DFT results

1. Si(100)-(2×1):H with one H per dimer atom, reaction HfCp2Me2 → Hf(C5H5)2Me* + Me* (opening one of the surface's Si-Si bonds; HfCp2Me2 = bis(cyclopentadienyl)dimethylhafnium), 1.18 nm² surface unit cell: r2SCAN+rVV10 length of the new Hf-Si bond in the product 2.87 Å, length of the new C-Si bond in the product 1.87 Å